Computed values

Ca2ZnO3 in Immm, (001) surface, 14.5 Å film
functional: vdW-DF3-opt2
electron affinity: 2.1 eV

beta-HfSrS$_3$ (100) surface, 7.0 Å slab
functional: HISS+SOC
electron affinity: 3.6 eV

Si$_2$Se in Cmcm, nanosheet, 3-layer slab
functional: r2SCAN+rVV10
electron affinity: 4.7 eV

Ge$_5$S$_2$SeTe$_2$ (010) surface in Cm, 5.9 Å slab
functional: WC
electron affinity: 4.4 eV

OsCs$_2$Cl$_6$ (110) surface in Fm-3m, 10.8 Å slab
functional: hybrid DFT (HSE06)
remark: doubtful: this k-mesh is coarse for a metal
electron affinity: 5.1 eV

Ca2MgS3 in P-3m1, (10-10) surface, 10.1 Å film
functional: DFT (r2SCAN)
electron affinity: 3.1 eV

NiCs$_2$Po$_2$ (100) surface in Immm, 7.9 Å slab
functional: hybrid DFT (HSE06)
electron affinity: 1.9 eV

NaHF2 in Pnnm, (001) surface, 5.2 Å film
functional: DFT (LDA)
electron affinity: 1.7 eV

BaO$_3$ (010) surface in Aea2, 7.1 Å slab
functional: DFT (r2SCAN)
electron affinity: 1.4 eV

LiRbSe (100) surface in P4/nmm, 20.5 Å slab
functional: SCAN
electron affinity: 1.4 eV

Hg$_3$STe$_2$ (100) surface in I-4m2, 4.5 Å slab
functional: LAK
electron affinity: 4.1 eV

GaIn$_4$As$_5$ (11-20) surface in R3m, 4.2 Å slab
functional: DFT (r2SCAN)
electron affinity: 3.5 eV

SnMgSi$_2$O$_6$ in R3, nanosheet, 2-layer slab
functional: HSEsol
remark: doubtful
electron affinity: 0.6 eV

Pb$_2$MgI$_6$ in C2/m, nanosheet, 3-layer slab
functional: vdW-DF-C09
electron affinity: 3.7 eV

SiN$_2$ (110) surface in Pa-3, 4.7 Å slab
functional: DFT (r2SCAN)
electron affinity: 5.1 eV

CBiO3 in R-3m, sheet, 2 layers
functional: r2SCAN+rVV10
electron affinity: 3.0 eV

MnK$_2$Cl$_4$Br$_2$ (101) surface in I4/mmm, 11.3 Å slab
functional: HISS
electron affinity: 5.9 eV

Cs$_3$ClBr$_2$ (10-10) surface in P-3m1, 13.0 Å slab
functional: vdW-DF3-opt2
electron affinity: 2.2 eV

Zn$_4$HgS$_2$Te$_3$ (11-20) surface in R3m, 6.2 Å slab
functional: hybrid DFT (HSE06)
electron affinity: 3.5 eV

CaMnF6 in C2/m, (100) surface, 11.7 Å film
functional: vdW-DF-cx
electron affinity: 5.7 eV

In4AlP2Sb3 in C2, (100) surface, 9.7 Å film
functional: HSE12s+SOC
electron affinity: 3.2 eV

delafossite CuScO$_2$ (11-20) surface in R-3m, 4.8 Å slab
functional: DFT (r2SCAN)
electron affinity: 1.8 eV

MgH$_2$OCl$_2$ (100) surface in Pnma, 8.8 Å slab
functional: DFT-PBEsol
electron affinity: 2.4 eV

RbH$_2$OF (010) surface in Pnma, 8.3 Å slab
functional: vdW-DF3-opt2
electron affinity: 1.7 eV

Ga$_2$Sc$_3$N$_5$, (001) slab, film thickness ~8 Å, {110}-oriented with respect to the parent cubic axes
functional: hybrid DFT (HSE06)
electron affinity: 2.4 eV

Y2NiAs2 in P63/mmc, (11-20) surface, 6.1 Å film
functional: DFT (r2SCAN)
electron affinity: 3.7 eV

PbZrO$_4$ (110) surface in I4$_1$/a, 5.5 Å slab
functional: DFT-PBEsol
electron affinity: 5.5 eV

MgBe2Se3 in Cc, (010) surface, 11.5 Å film
functional: TASK
electron affinity: 1.9 eV

CdFrP (100) surface in P4/nmm, 9.0 Å slab
functional: N12-SX
electron affinity: 2.2 eV

Bi$_5$SbS$_3$Te$_6$ in Cm, nanosheet, 2-layer slab
functional: r2SCAN+D3(BJ)
remark: doubtful
electron affinity: 4.4 eV

ZnP2 in Pna21, (100) surface, 18.4 Å film
functional: DFT (r2SCAN)
electron affinity: 3.6 eV

CdTe in Pnma, (110) surface, 7.9 Å film
functional: sX-LDA
electron affinity: 3.9 eV
measured: CdTe (zinc blende, F-43m): electron affinity 4.3 eV